Compound & System & Theory & Remark & Result \\
\hline
product complex of the gas-phase ligand exchange Ni(CH2CHCH2)Cp + SiH3N(CH3)2 → Ni(N(CH3)2)Cp + SiH3CH2CHCH2 & spin singlet & PW6B95-D3(BJ)//ωB97X-D3(BJ) & not checked against measurements & enthalpy minus the summed enthalpies of the isolated reactants, all at 298 K 58.4 kJ mol⁻¹ \\
SiH(NMe2)3 adsorbed on bare Co(0001) & adsorbed without dissociation, 1.19/nm² & r2SCAN+rVV10 & this method missed its lab check; at best metastable, as a reacted form is lower in r2SCAN+rVV10 & adsorption energy (negative if bound) -1.38 eV \\
an isolated pair of neutral As and Lu atoms & lowest electronic state found, spin-unrestricted & scalar-relativistic Hartree-Fock & unlike r2SCAN's & number of excess majority-spin electrons at a distance of 1.6 Å 2 \\
clean (110) surface of tungsten & reaction [CH3S]* + Mo(CO)6 → [CH3S]Mo(CO)5* + CO at a full inhibitor layer of methanethiol (bound by MeSH → CH3S* + ½ H2; 8.1 per nm²), A = 1.48 nm², P = 10 Pa & transition-state theory on rev-vdW-DF2//r2SCAN+rVV10 & not checked against measurements; a higher saddle may lie on the way; from a constrained structure, not a true saddle; with estimated vibrations & Arrhenius activation energy for reaction from the adsorbed state (250 °C) 3.02 eV; log10 of the first-order rate constant for reaction of the adsorbed species, in s⁻¹, at 250 °C -19.2; log10 γ (γ = reaction probability per collision) at 250 °C -33.4 \\